DFT results

wurtzite gallium mononitride in #186, Mn–Li defect pair (Mn_Ga–Li_Ga), charge +1, spin 1/2, about Cs symmetry, nucleus: Ga with 4 N at 1.93 to 1.95 Å, 5.19 Å from the atom with the most spin by HSE06 (remark: the ground state is unsure; may not be the lowest state of this charge; may be spin-contaminated; the isotropic part lacks core polarization) => isotropic ⁶⁹Ga hyperfine coupling a 97.9 MHz, axial ⁶⁹Ga hyperfine coupling b (A∥ = a + 2b) -1.09 MHz